Computed values

[r²SCAN+rVV10] Tl₂TeS₃ (Pnma): elastic stiffness constant C44 = 3.0 GPa, elastic stiffness constant C55 = 7.9 GPa, elastic stiffness constant C66 = 22.5 GPa
[DFT (r2SCAN)] RbHIF₇ (P1̄): electron effective mass = 7.50 m_0